DFT results

Calculations on Hf3Cu2Ge3 (Cmcm) with DFT-r2SCAN yield a cell volume per atom of 16 Å3/atom.
With DFT-r2SCAN, we obtain for Cr7ReN16 (P-6m2) a cell volume per atom of 8 Å3/atom.
Calculations on CuZn2AlSe4 (I-42m) with DFT-r2SCAN yield a cell volume per atom of 22 Å3/atom.
With DFT-r2SCAN, we obtain for Li2ZnF4 (C2/m) a cell volume per atom of 11 Å3/atom.
With r2SCAN+rVV10, we obtain for BiAsS3 (Pnma) a cell volume per atom of 25 Å3/atom.
Calculations on Hf3CdN (Pm-3m) with DFT-r2SCAN yield a cell volume per atom of 17 Å3/atom.
With DFT-r2SCAN, we obtain for Zr2Ni4Zn3 (C2/m) a cell volume per atom of 14 Å3/atom.
Calculations on kesterite-type Ag2ZnGeS4 with DFT-r2SCAN yield a cell volume per atom of 21 Å3/atom.